At the rev-vdW-DF2 level, a sheet of W3MoS8 in Pm (2 layers) (remark: doubtful) shows an electron effective mass m* of 0.52 mₑ. According to DFT-PBEsol, the (001) surface of LiInSi2O6 clinopyroxene (10.1 Å thick film) has a theoretical E_gap of 1.6 eV.